Within rev-vdW-DF2//r2SCAN+rVV10, the etch step (*Ge)GeBr3 + F(g) → *Ge• + GeBr3F(g) (F• breaking the last Ge-Ge back bond; once the site has reacted with 2 Br2) on Ge(100)-(2×1) slab fully Br-capped at the dimers, one Br per dimer atom (1.28 nm² supercell) (remark: r2SCAN+rVV10 missed its lab check on barriers; includes the strain of a crowded layer; semilocal DFT tends to lower or remove radicals' barriers) is found to have a barrier height measured from the adsorbed state of 0.00 eV and an E_TS − E_separated reactants of -1.29 eV.

a complex of one sulfur vacancy and 2 hydrogen atoms near the interface of amorphous SiO2 on single-layer MoS2 (1.5 Å inside the MoS2 monolayer, measured from interface 1) was studied in HISS (remark: one site in one model; shallow levels aren't counted), where its stable charge q (E_F at the ML MoS2 VBM) equals 2 e and its energetically favored charge state for a Fermi energy at the bottom of the conduction band of single-layer MoS2 equals -1 e.

Pt_i in 4H-SiC (P63mc, #186) (4H polytype, charge -1, spin 1/2, about C1 symmetry, nucleus: Pt with 3 C at 2.01 to 2.30 Å and 5 Si at 2.13 to 2.60 Å, part of the defect, 2.13 Å from the atom with the most spin) was studied in DD-PBE0 on HSE06 geometries, where its site spin magnetisation (Voronoi-cell integration) equals 0.003 electrons.

Ge_Cd in sphalerite-type CdTe (most stable geometry for each charge state) was studied in DFT (r2SCAN) (remark: not checked against measurements), where its isotropic elastic dipole in charge state 0 (positive for lattice expansion) equals 1.7 eV.

Within RPBE//rev-vdW-DF2, the reaction Rh(EtCp)(chd)* → Rh(cyclo[C(CHCH3)CHCHCHCH])(chd)* + H* on Rh(100) (chd: 1,3-cyclohexadiene) is found to have an E_TS relative to the gas-phase reactant of 0.58 eV.

Within r2SCAN+rVV10, one NH3 molecule in a-GeS2 (energetically preferred site in one glass model, centered 2.81 Å from the nearest atom of the unperturbed network, closest approach N–Ge at 2.00 Å, guest at rest) (remark: a learned potential made the glass; bonds of the glass change) is found to have a guest harm. vib. freq. (highest, glass fixed) of 3420 1/cm, a 2nd highest harmonic frequency of the guest (host atoms fixed) of 3350 1/cm, a guest harm. vib. freq. (3rd highest, glass fixed) of 3160 1/cm, a harmonic wavenumber ν̃ of the 4th highest guest mode in a rigid glass matrix of 1600 1/cm, a harmonic wavenumber ν̃ of the 5th highest guest mode in a rigid glass matrix of 1570 1/cm and a harmonic wavenumber ν̃ of the 6th highest guest mode in a rigid glass matrix of 1320 1/cm.

The P recoil in cubic InP (F-43m, #216) (one simulation of a primary knock-on atom with 4 bonds to indium, 0 K cell of 144 atoms, launched with 17.2 eV roughly 3° off [-1-1-1] and 3° from head-on toward a bonded neighbor, launch line passing 0.1 Å from the indium atom 2.5 Å ahead) was studied in r2SCAN molecular dynamics (remark: may be off, as a trajectory didn't conserve energy well), where its potential energy increase ΔU with respect to the ideal lattice after 435.34 fs equals 12.66 eV, its potential energy increase ΔU with respect to the ideal lattice after 650.77 fs equals 10.87 eV and its potential energy increase ΔU with respect to the ideal lattice after 976.09 fs equals 9.35 eV.

The Si_Al–Zn_Al complex in alpha-Al2O3 (R-3c, #167) (net charge 0 e) was studied in DFT (r2SCAN) (remark: such values missed their lab check), where its initial-state O 1s core-level shift (CLS) in binding energy vs. pristine bulk, mean over 3 atoms 1.5 Å from the defect centre equals 0.09 eV, its initial-state O 1s core-level shift (CLS) in binding energy vs. pristine bulk, mean over 3 atoms 2.7 Å from the defect centre equals -0.24 eV, its initial-state O 1s core-level shift (CLS) in binding energy vs. pristine bulk, mean over 3 atoms 2.8 Å from the defect centre equals 0.39 eV and its initial-state O 1s core-level shift (CLS) in binding energy vs. pristine bulk, mean over 2 atoms 4.6 Å from the defect centre equals -0.21 eV.

Within HSE06 + one-dimensional multiphonon theory, O on As's site in zinc-blende GaAs (F-43m) (net spin 0 μB at charge +1 and 1 μB at charge 0) (remark: one charge is never the lowest (negative U); near or past the s-wave limit, so it only shows fast capture; such values missed their lab check badly, and real capture can be far faster) is found to have an electron capture cross section by direct multiphonon emission at 300 K for the defect in charge state +1 of 1.4e-12 cm², an electron capture cross section by direct multiphonon emission at 150 K for the defect in charge state +1 of 3.4e-12 cm², an electron capture cross section by direct multiphonon emission at 450 K for the defect in charge state +1 of 8.2e-13 cm², a C_n (300 K, direct multiphonon capture, defect charge q = +1 before capture) of 6.6e-05 cm³/s and an E_σ for electron capture near 300 K, initial charge state q = +1 of -0.03 eV.

An In atom (bonded to 5 O; 3.91 Å from the defect) at an O vacancy (charge 0; the missing O was bonded to 3 In and 1 Zn; nearest metals In at 1.9 Å, In at 2.2 Å, Zn at 2.5 Å, In at 2.6 Å and Ga at 3.2 Å) in amorphous InGaZnO_x (In/Ga/Zn molar ratio 4/1/1) was studied in HSE06 on r2SCAN geometries (remark: such values missed their lab check, which had only other elements; a learned potential made the glass), where its QCC C_Q for In-115 equals 178 MHz.

Au on In's site in InAl7N8 (Cm) (an ordered alloy) was studied in hybrid DFT (HSE06), where its shortest Au–N separation, defect charge +1 equals 2.09 Å, its off-center distance of the Au dopant, charge state +1 equals 0.02 Å, its shortest Au–N separation, defect charge 0 equals 2.09 Å, its off-center distance of the Au dopant, charge state 0 equals 0.14 Å, its shortest Au–N separation, defect charge -1 equals 2.16 Å and its off-center distance of the Au dopant, charge state -1 equals 0.15 Å.

Within LAK on r2SCAN geometries, an O atom (bonded to 2 In and 1 Ga; to 3 In and 1 Ga without the defect; 2.59 Å from the defect) at an O vacancy with one H 3.6 Å away (charge -1; as H on metal; the missing O was bonded to 3 In; the metals nearest to the vacant site are Ga at 1.7 Å, In at 1.7 Å, In at 2.3 Å, In at 3.1 Å and In at 3.1 Å) in amorphous In-Ga-Zn oxide (In:Ga:Zn = 3:1:1) (remark: such values missed their lab check; a learned potential made the glass; it may ionize in a larger cell; metals trap two of the electrons, and in HSE06 such forms are almost never as stable as charge +1) is found to have a C_Q (e²qQ/h) of ¹⁷O of 4.49 MHz.

a tetragonal PbZr0.5Ti0.5O3(001) thin film (space group P4mm) with vanadium (001) top and bottom electrodes shorted together (17 cation planes thick, ending in (Zr,Ti)O2, ordered alloy, bcc V strained to fit the film, abrupt single-domain model, planes counted from the interface that the polarization points away from) was studied in r2SCAN+rVV10 (remark: not checked against measurements; the electrode is strained by up to 5.3%), where its PDOS of cation plane 1 at the Fermi level equals 0.19 per eV per cation, its PDOS of cation plane 2 at the Fermi level equals 0.0043 per eV per cation, its PDOS of cation plane 3 at the Fermi level equals 0.026 per eV per cation, its PDOS of cation plane 4 at the Fermi level equals 0.00099 per eV per cation, its PDOS of cation plane 5 at the Fermi level equals 0.030 per eV per cation and its PDOS of cation plane 6 at the Fermi level equals 0.0015 per eV per cation.

gaseous Mo(CO)5(thf) (name: pentacarbonyl(tetrahydrofuran)molybdenum) was studied in G0W0@ωB97X-D3(BJ)//ωB97X-D3(BJ) (remark: not checked against measurements), where its vertical ionization energy from occupied level 19 (counted from the HOMO, degenerate levels as one) equals 18.0 eV, its vertical ionization energy from occupied level 20 (counted from the HOMO, degenerate levels as one) equals 18.4 eV, its vertical ionization energy from occupied level 21 (counted from the HOMO, degenerate levels as one) equals 18.7 eV, its vertical ionization energy from occupied level 22 (counted from the HOMO, degenerate levels as one) equals 20.7 eV, its vertical ionization energy from occupied level 23 (counted from the HOMO, degenerate levels as one) equals 20.7 eV and its vertical ionization energy from occupied level 24 (counted from the HOMO, degenerate levels as one) equals 24.8 eV.

Within optB88-vdW//rev-vdW-DF2, AlCl3 adsorbed on Al-terminated Al3Ti(110) precovered with 17.1 Al per nm² (1.4 nm² cell) (remark: the same calculation in rev-vdW-DF2 missed its lab check on clean surfaces; the surface itself rearranges) is found to have an adsorbate binding energy (negative = attractive) of -1.35 eV and a shift in adsorption energy vs. the clean surface (positive if weaker) of 0.70 eV.

Within DFT (r2SCAN), an O atom (bonded to 2 Ga and 1 Zn; 3.38 Å from the defect) at an O vacancy (charge +2; the missing O was bonded to 2 Ga and 1 Zn; nearest metals Zn at 1.8 Å, Ga at 2.0 Å, Ga at 2.4 Å, Ga at 3.0 Å and Zn at 3.2 Å) in amorphous Ga-Zn mixed oxide with a molar Ga-to-Zn ratio of 1:1 (remark: not checked against measurements; a learned potential made the glass; without the cell's charged background, about 0.2 eV higher per unit of positive charge; with the core hole its sign may differ) is found to have an initial-state ΔBE(O 1s) vs. the O mean in the defect-free film of 0.27 eV and an O 1s BE shift (initial state only, same atom, defective minus pristine) of 0.00 eV.